First-principles data

- interstitial Cu at the Σ13 (510)[001] symmetric tilt grain boundary in rock-salt TiN, most stable interstitial site, one solute atom per 0.91 nm²: r2SCAN meta-GGA (remark: not checked against measurements) E$_{segr}$ vs interstitial solute in bulk TiN (<0 = bound) -7.33 eV